We ran LAK ΔSCF on r²SCAN geometries on an In atom (with a share of the trapped electrons; neighbours O at 2.15, 2.21, 2.24 and 2.62 Å; nearest metal Zn at 2.62 Å; 3.01 Å from the defect) at interstitial H (charge -1; as a hydroxyl; nearest metals Zn at 2.3 Å, Zn at 2.6 Å, Zn at 2.6 Å, Zn at 2.6 Å and Zn at 2.7 Å) in amorphous In-Zn oxide (In:Zn = 1:2) (remark: not checked against measurements; a learned potential made the glass; it may ionize in a larger cell; metals trap two of the electrons, and in HSE06 such forms are almost never as stable as charge +1; without the cell's charged background, about 0.2 eV higher per unit of positive charge) and found that its core-level In 3d binding-energy shift (relative to its element's mean in the defect-free film) is -0.33 eV.
We ran DD-PBE0 on r²SCAN+rVV10 geometries on anatase-structured TiO2–ZrO2 ordered as a (100) superlattice ((m, n) = (1, 1) cation layers, stress σ = 0, space group P21/m) (remark: not checked against measurements) and found that its calculated band gap is 4.39 eV.
We ran rev-vdW-DF2 on r²SCAN+rVV10 geometries on single Ni atom on freestanding pristine monolayer 1H-MoTe2 (remark: not checked against measurements) and found that its barrier to pass through the sheet from where it lands is 0.30 eV.
We ran ωB97M-V//ωB97X-D3(BJ) on the gas-phase dissociation InMe2(OMe)⁺ → InMe(OMe)⁺ + CH3 (remark: not checked against measurements) and found that its dissociation energy at 0 K is 1.01 eV.
We ran r²SCAN-D4//ωB97X-D3(BJ) on dissociative electron ionisation of isolated C6F12O (products: (CF3)2CFCO, C2F5⁺, 2 e⁻) (parent molecule: perfluoro(2-methyl-3-pentanone)) and found that its thermochemical threshold energy at 0 K is 12.33 eV.
We ran r²SCAN+rVV10 on Ru(EtCp)2 adsorbed on amorphous InGaZnO4 with 6.9 OH per nm² (molecularly adsorbed at 0.86 per nm²) (remark: one small patch, and a learned potential made the glass; the surface is metastable, as it has a lower form) and found that its net Bader charge on the adsorbate is 0.05 e and its vacuum level shift on adsorption is -0.40 eV.
We ran CCSD(T)//ωB97X-D3(BJ) on gaseous SiF2 (name: silicon difluoride) and found that its vertical ionization energy is 11.21 eV, its adiabatic ionization energy is 10.77 eV and its adiabatic electron affinity is 0.25 eV.
When SiGe (F-43m) at a substitutional Al doping level of 8.7×10²⁰ cm⁻³ (Ge-site dopant fraction x = 3.7%) (ordered alloy supercell, periodic charge-neutral doping, pristine r2SCAN lattice constants, SOC not included) is calculated with HSE06 on r²SCAN geometries (remark: this method missed its lab check), the calculated change in the band gap (undoped host with as many holes in jellium) is -0.012 eV, the optical effective mass (undoped host with as many holes in jellium) is 0.326 m_e and the unscreened plasma energy (undoped host with as many holes in jellium) is 1.92 eV.
We ran r²SCAN-D4//ωB97X-D3(BJ) on gas-phase dissociative attachment (e + (SiH3)2O → SiH3O + SiH3⁻) (remark: not checked against measurements) and found that its thermochemical threshold energy at 0 K is 3.87 eV.
We ran PBE0-D3(BJ) on gaseous ZnCl(NSi2H6) (NSi2H6: disilylamido) and found that its Zn-Cl distance (centre to ligand) is 2.067 Å, its Zn-N distance (centre to ligand) is 1.810 Å, its intrinsic atomic orbital charge on the central Zn is 1.36 e and its Bader charge on the central Zn is 1.11 e.
When gaseous MoCl(CO)4 (name: tetracarbonylchloromolybdenum) is calculated with ωB97M-V//ωB97X-D3(BJ), the Mo 4d share of the extra electron's orbital in the relaxed anion is 54 %, the O 2p share of the extra electron's orbital in the relaxed anion is 20 %, the C 2p share of the extra electron's orbital in the relaxed anion is 15 %, the Cl 3p share of the extra electron's orbital in the relaxed anion is 6 % and the root-mean-square radius of the extra electron's orbital in the relaxed anion is 1.9 Å.
When a vacancy of Al next to a vacancy of O in theta-Al2O3 in C2/m (charge 0, spin 1/2, on the Al site with 4 O at a mean 1.77 Å and the O site with 3 Al at a mean 1.83 Å, about Cs symmetry, nucleus: Al with 4 O at 1.73 to 1.80 Å, 3.21 Å from the atom with the most spin) is calculated with HSE06, the net spin on the atom (in its Voronoi cell) is -0.001 electrons.
When the gas-phase dissociative ionization e⁻ + Si2H5Cl → Si2H5⁺ + Cl + 2 e⁻ (parent molecule: chlorodisilane) is calculated with CCSD(T)//ωB97X-D3(BJ) (remark: not checked against measurements), the thermochemical threshold energy at 0 K is 12.12 eV.
When the reaction RuCp2 → C10H9Ru* + H* (dissociative adsorption) on Ru(0001) with a 0.25 ML p(2×2) O overlayer in hcp hollow sites (1.01 nm² surface cell) is calculated with r²SCAN+rVV10, the H-C distance at the transition state (a bond that the reaction breaks) is 1.65 Å and the lower bound on the transition state's imaginary frequency is 788 cm-1.
When Rh(211) slab with a BH adsorbate layer (surface cell area 1.07 nm²) is calculated with r²SCAN+rVV10//rev-vdW-DF2 (remark: lies above a mixture of thinner and denser layers in rev-vdW-DF2; the slab's lower magnetic state isn't used), the mean formation energy per adsorbate (15.0 per nm², against BH3(g) and H2(g)) is -1.99 eV.
We ran r²SCAN+rVV10 on rescaled PBEsol geometries on the loosely packed step along the [11-2] direction on the (111) facet of NiSi2 (fluorite phase, stoichiometric step one trilayer high, modelled on the unreconstructed (132) vicinal surface with 7.6 Å wide terraces capped by a full Si–Ni–Si trilayer, edge termination favoured by PBEsol at midpoint chemical potentials, minimum coordination 5 at Si) (remark: such dipoles came out smaller than the few measured ones) and found that its step dipole moment per period (positive if it lowers the work function) is -0.334 D.
We ran RPBE//rev-vdW-DF2 on H2 adsorbed on the mixed nickel/silicon-terminated (111) face of NiSi already covered with 5.2 hydrogen atoms per square nanometer (surface cell area 1.16 nm²) (remark: the same calculation in rev-vdW-DF2 missed its lab check on clean surfaces; the search may have missed a lower arrangement of the layer) and found that its adsorption energy (negative if bound) is 0.13 eV.
When the aqueous oxidation of the Si-Si bond of Si(OSiH3)3-SiH3 (a cluster model of silicon under its native oxide) by peracetic acid (3 more waters included explicitly, 1 mol dm⁻³ etchant, oxidation proceeds stepwise) is calculated with ωB97M-V/C-PCM//B3LYP-D4 (remark: this method missed its lab check; in ωB97M-V/SMD it lies below a neighboring minimum, so is no barrier from that side), the Gibbs energy of the first transition state relative to the separated reactants (Si-O forms and H transfer, 25 °C) is 82.9 kJ/mol.
We ran ωB97X-D3(BJ) on the gas-phase reaction HfI4 + HOSiH2OSiH2OH → Hf(OSiH2OSiH2OH)I3 + HI (second reactant: a molecular model of a pair of neighbouring silanols; surface modeled: silica) and found that its Hf-I distance (reacting bond in the first reactant) is 2.64 Å, its Hf-I Mayer bond order (reacting bond in the first reactant) is 1.26, its Hirshfeld charge on the Hf in the first reactant is 0.39 e, its H-O distance (reacting bond in the second reactant) is 0.97 Å and its H-O Mayer bond order (reacting bond in the second reactant) is 0.93.
When the aqueous cleavage of the In-O bond of In(OH)F(H2O)-OIn(OH)2(H2O) (a cluster model of In2O3) by HF2⁻ (3 further explicit waters, etchant at 1 mol/L, a path on which the metal first binds the new group) is calculated with PBE0-D3(BJ)/SMD//B3LYP-D4 (remark: this method missed its lab check; the change with temperature is unreliable; rough, as its top isn't a saddle; the metal has fewer neighbors than in many solids, so may react far more easily than its film; the metal may hold too few waters; ωB97M-V's barriers on metals are below measured ones; forms with a further bridge, which can be much lower, were left out), the log10 of the Eyring rate per bond in s⁻¹ (80 °C, 1 mol/L of etchant) is 6.5.
We ran RPBE//r²SCAN+rVV10 on the reaction H2S → SH* + H* (dissociative adsorption) on Mo(110)-(2×1)-O surface (0.5 ML, threefold hollow sites) (1.12 nm² surface cell) (remark: r2SCAN+rVV10 missed its lab check on barriers) and found that its activation barrier (from the adsorbed state) is 0.27 eV, its transition-state energy (relative to the separated reactants) is 0.16 eV and its reverse barrier is 0.63 eV.
When TiN in Fm-3m (fully relaxed (110)[001] shear deformation) is calculated with r2SCAN, the distance between the Ti-N neighbours that the load stretches most (at 17.5% shear strain) is 2.133 Å, the distance between the Ti-N neighbours that the load stretches most (at 21% shear strain) is 2.141 Å, the distance between the Ti-N neighbours that the load stretches most (at 24.5% shear strain) is 2.152 Å and the distance between the Ti-N neighbours that the load stretches most (at 28% shear strain) is 2.166 Å.
We ran r²SCAN+rVV10 with HSE06 band edges on a Mo_Ge center in alpha-GeTe (remark: a further charge may be stable; this method missed its lab check) and found that its highest stable charge is 1 e and its lowest stable charge is 0.00 e.
When rock-salt YP (after r2SCAN structural relaxation) is calculated with r²SCAN with spin–orbit coupling + Boltzmann transport with a constant mean free path (remark: the same calculation in r2SCAN missed its lab check), the ordinary weak-field Hall coefficient at 295 K (negative if electron-like) is -18.2 ×10⁻¹⁰ m³/C.
We ran r²SCAN+rVV10//rev-vdW-DF2 on the reaction Al(N(CH3)2)3* → Al(N(CH3)2)2* + N(CH3)2* on Al-terminated γ-TiAl(110) (remark: the same calculation in rev-vdW-DF2 missed its lab check; the slab's lower magnetic state isn't used) and found that its activation barrier from the adsorbed reactant is 0.66 eV and its energy of the transition state relative to the gas-phase reactant is -2.25 eV.
We ran PBE0-D3(BJ) on the gas-phase reaction GeH3(tBu) → GeH2 + isobutane (remark: the same calculation in ωB97M-V missed its lab check) and found that its activation enthalpy at 298 K (one step) is 233.2 kJ/mol and its activation entropy at 298 K and 1 bar (one step) is 14 J/(mol K).
We ran r²SCAN + transition-state theory with r²SCAN vibrations on Al5W in P6322 (0.2 at.% excess Al) (remark: this method missed its lab check on diffusion in compounds; a lower path may exist) and found that its Arrhenius activation energy at 300 °C of the net-transport (not tracer) diffusivity of Al (along c) is 2.57 eV, its log10 of the net-transport (not tracer) diffusivity of Al in cm²/s at 100 °C (along c) is -35.4, its log10 of the net-transport (not tracer) diffusivity of Al in cm²/s at 300 °C (along c) is -23.2, its log10 of the net-transport (not tracer) diffusivity of Al in cm²/s at 400 °C (along c) is -19.9, its prefactor of the net-transport (not tracer) diffusivity of Al (along c) is 0.2 cm²/s and its activation volume of the net-transport (not tracer) diffusivity of Al (along c) is 1.00 atomic volumes.
We ran r2SCAN on Mo_i in amorphous Ru50Ta50 (inserted into the largest voids, then relaxed, average over sites) (remark: not checked against measurements; a learned potential made the glass) and found that its solution energy (against bulk Mo) is 0.59 eV and its solution energy at the easiest hop's saddle (against bulk Mo) is 2.21 eV.
When the gas-phase dissociative ionization e⁻ + AlMeCl2 → AlCl2⁺ + CH3 + 2 e⁻ is calculated with r²SCAN-D4//ωB97X-D3(BJ) (remark: not checked against measurements), the thermochemical threshold energy at 0 K is 11.25 eV.
We ran r²SCAN+rVV10 on the etch step HCl(g) → Cl (on 1 Ir) + H (on 1 O) (HCl splitting its H-Cl bond, starting over Ir and O) on Ir(111), with a quarter layer of O in fcc hollows (2×2) (1.02 nm² surface cell) and found that its zero-point correction to the adsorption energy before reaction is 0.05 eV and its zero-point correction to the reaction energy (from the separated reactants to the product) is 0.14 eV.
We ran transition-state theory on r²SCAN+rVV10 on the reaction HfCp(NMe2)3 → Hf(C5H5)(NMe2)2* + NMe2* (HfCp(NMe2)3 = (cyclopentadienyl)tris(dimethylamido)hafnium) at a full inhibitor layer of methanethiol (bound by MeSH → CH3S* + ½ H2; 8.1 per nm²) on clean tungsten (110) surface (1.48 nm² surface unit cell, gas-phase pressure of 10 Pa) (remark: not checked against measurements; a surface atom is drawn up, over an unknown barrier; from a constrained structure, not a true saddle; the final products' energy is unknown; with estimated vibrations) and found that its log10 of the net rate per site in s⁻¹, ignoring competing reactions (150 °C) is -67.1, its log10 of the net rate per site in s⁻¹, ignoring competing reactions (250 °C) is -55.7 and its log10 of the net rate per site in s⁻¹, ignoring competing reactions (350 °C) is -47.9.
We ran r²SCAN+rVV10 on the reaction Si-H + HCl → Si-Cl + H2 of one molecule with one Si-H bond in hydrogenated amorphous silicon carbonitride (SiCN:H) with 39% H (modelled as Si36N22C28H54) (at one 1.49 Å bond picked as typical, with the attacked Si bonded to 1 H, 2 N and 1 C, and the leaving H to 1 Si) (remark: this method missed its lab check on reaction energies; the glass is a bond-switching model) and found that its reaction energy (from the free gas and the empty glass, with the by-product removed to the gas, negative if favourable) is -0.93 eV.